MgHgS2 [P3m1], +2.25% uniaxial strain along [1-100] / PBEsol (remark: without LO-TO splitting) / top zone-centre optical mode: 348 1/cm